Calculated properties

| Crystal | Method | Nearest-neighbour C_ads–Ir_surf distance [Å] | Nearest-neighbour O_ads–Ir_surf distance [Å] | Maximum C-H bond length within the adsorbate [Å] | Carbon–carbon bond length in the adsorbate [Å] | Intra-adsorbate C–O bond length [Å] | Intra-adsorbate O–H bond length [Å] |
|---|---|---|---|---|---|---|---|
| CHCH2OH(ads) on Ir(111) | rev-vdW-DF2 | 2.09 | 2.22 | 1.11 | 1.50 | 1.46 | 0.98 |